ZnO (F-43m) / PBEsol (remark: doubtful: it includes the strain energy of another functional's geometry) / ΔE relative to the WZ phase: 7.05 meV/atom